Calculated properties

Q: What does HSE06+D3(BJ) give for InGaAl4Te6 (Cm)?
A: The enthalpy of formation is -0.39 eV per atom.

Task: estimate the r2SCAN result for Ca2PdCuN2 (Pmmm).
Answer: enthalpy of formation -0.64 eV per atom

Q: What does PET-OMAD-S (machine-learned potential) give for CdZn5STe3Se2 (Cm)?
A: The enthalpy of formation is -0.51 eV per atom.

Task: estimate the LAK result for SnZn3Se2Te2 (Amm2).
Answer: enthalpy of formation -0.53 eV per atom

Task: estimate the PET-OMat-S (machine-learned potential) result for Sr2BeSb2 (Cmc21).
Answer: enthalpy of formation -0.68 eV per atom

Task: estimate the SevenNet-0 (machine-learned potential) result for NaAgPtCl6 (P312).
Answer: enthalpy of formation -0.84 eV per atom

Q: What does r2SCAN give for LaCoAl5 (P4/mmm)?
A: The enthalpy of formation is -0.35 eV per atom.

Task: estimate the PET-MAD-S 1.6+D3(BJ) (machine-learned potential) result for Cd3SeTe2 (I-4m2).
Answer: enthalpy of formation -0.60 eV per atom

Task: estimate the rSCAN result for W2RuAg (Cmmm).
Answer: enthalpy of formation 0.48 eV per atom

Q: What does TM give for Hf2MoPt (Fm-3m)?
A: The enthalpy of formation is -0.62 eV per atom.

Q: What does r2SCAN+D3(BJ) give for AlSiS3 (C2/m)?
A: The enthalpy of formation is -0.87 eV per atom.

Task: estimate the PBEsol result for double perovskite Sr2CrSbO6 (C2/m).
Answer: enthalpy of formation -2.32 eV per atom

Q: What does r2SCAN give for CaLa2In (P4/mmm)?
A: The enthalpy of formation is -0.28 eV per atom.

Task: estimate the MS2 result for V2PtC (R3m) (remark: doubtful: it includes the strain energy of another functional's geometry).
Answer: enthalpy of formation -0.55 eV per atom

Q: What does optB88-vdW give for AsSBr (P-1)?
A: The enthalpy of formation is -0.49 eV per atom.

Task: estimate the HSE06 result for K2SnH6 (P-3m1).
Answer: enthalpy of formation 0.00 eV per atom

Q: What does r2SCAN give for ZrCoAl5 (P4/mmm)?
A: The enthalpy of formation is -0.51 eV per atom.

Q: What does r2SCAN give for BeSiSb2 (I-42d)?
A: The enthalpy of formation is 0.04 eV per atom.

Q: What does MACE-MPA-0 (machine-learned potential) give for ordered SrSi1.5Ge0.5O5 (P-1)?
A: The enthalpy of formation is -2.78 eV per atom.

Task: estimate the PBEsol result for Sr2AuSb (P4/mmm).
Answer: enthalpy of formation -0.83 eV per atom

Task: estimate the MACE-MPA-0 (machine-learned potential) result for InGaS3 (P63/mmc).
Answer: enthalpy of formation -0.51 eV per atom

Q: What does N12 give for InGaV2O8 (C2/m)?
A: The enthalpy of formation is -2.04 eV per atom.

Task: estimate the RPA@PBEsol result for Hf2TiN (P63/mmc) (remark: doubtful: it includes the strain energy of another functional's geometry).
Answer: enthalpy of formation -0.85 eV per atom

Task: estimate the r2SCAN+D3(BJ) result for KNa2H3 (Immm).
Answer: enthalpy of formation -0.29 eV per atom

Q: What does r2SCAN+SOC give for Li2MgGeSe4 (I-4)?
A: The enthalpy of formation is -1.06 eV per atom.

Task: estimate the PBEsol result for CsRbK2MgAs2 (R3m).
Answer: enthalpy of formation -0.39 eV per atom

Q: What does HSE06 give for NiAu3 (I4/mmm) (remark: doubtful: it includes the strain energy of another functional's geometry)?
A: The enthalpy of formation is 0.13 eV per atom.

Q: What does LDA give for NbPt3S8 (P-3m1) (remark: doubtful: it relaxed to a cell whose proportions differ from the given one's by over 8%)?
A: The enthalpy of formation is -0.58 eV per atom.

Task: estimate the HSE06 result for tetragonal bismuth oxide bromide (remark: doubtful: it includes the strain energy of another functional's geometry).
Answer: enthalpy of formation -1.16 eV per atom
When it is measured, the formation enthalpy is -297 kJ/mol, or -1.03 eV/atom.

Task: estimate the r2SCAN+rVV10 result for C11b TaNi2.
Answer: enthalpy of formation -0.32 eV per atom

Q: What does SevenNet-l3i5 (machine-learned potential) give for ZrCuGeSi (P4/nmm)?
A: The enthalpy of formation is -0.51 eV per atom.

Q: What does r2SCAN give for Cu2AlBSe4 (I-4)?
A: The enthalpy of formation is -0.46 eV per atom.